Simulation summary

formula  method  remark  result
gas-phase dissociative electron attachment e⁻ + AlCl(NMe3) → AlCl⁻ + NMe3  B2GP-PLYP-D3(BJ)//ωB97X-D3(BJ)  not checked against measurements  thermochemical threshold at 0 K 0.55 eV
gas-phase dissociation InMeEt → InMe + C2H5  r2SCAN-D4//ωB97X-D3(BJ)  not checked against measurements  bond cleavage energy at 0 K 0.84 eV